Simulation summary

According to r²SCAN for the defects, against the other code's G0W0 band edges, Bi12SnO20 in I23 has a p-type Fermi-level pinning energy relative to the G₀W₀ valence band maximum of 1.82 eV.

At the r²SCAN for the defects, against the other code's G0W0 band edges level, orthorhombic Lu2PdO4 in Cmce, #64 shows a p-type Fermi-level pinning energy relative to the G₀W₀ valence band maximum of 0.16 eV and an n-type Fermi-level limit below the G₀W₀ conduction band edge of -0.09 eV.

At the r²SCAN for the defects, against the other code's G0W0 band edges level, hexagonal BaCa2Ga6O12 in P-6, #174 shows a p-type Fermi-level pinning energy relative to the G₀W₀ valence band maximum of 3.95 eV and an n-type Fermi-level limit below the G₀W₀ conduction band edge of 4.52 eV.

According to r²SCAN for the defects, against the other code's G0W0 band edges, Mg2InSbN4 in Pmn21 has a p-type Fermi-level pinning energy relative to the G₀W₀ valence band maximum of 1.65 eV and an n-type Fermi-level limit below the G₀W₀ conduction band edge of -0.14 eV.

At the r²SCAN for the defects, against the other code's G0W0 band edges level, tetragonal double perovskite Sr2GaSbO6 shows a p-type Fermi-level pinning energy relative to the G₀W₀ valence band maximum of 2.04 eV and an n-type Fermi-level limit below the G₀W₀ conduction band edge of -0.11 eV.

At the r²SCAN+rVV10 for the defects, against the other code's G0W0 band edges level, carlfriesite (CaTe3O8) shows a p-type Fermi-level pinning energy relative to the G₀W₀ valence band maximum of 1.28 eV and an n-type Fermi-level limit below the G₀W₀ conduction band edge of 0.85 eV.

According to r²SCAN for the defects, against the other code's G0W0 band edges, pyrite-type cadmium peroxide has a p-type Fermi-level pinning energy relative to the G₀W₀ valence band maximum of -0.32 eV and an n-type Fermi-level limit below the G₀W₀ conduction band edge of 1.17 eV.

At the r²SCAN for the defects, against the other code's G0W0 band edges level, monoclinic Cd2Ti3O8 in C2/m, #12 shows a p-type Fermi-level pinning energy relative to the G₀W₀ valence band maximum of 1.89 eV and an n-type Fermi-level limit below the G₀W₀ conduction band edge of 0.40 eV.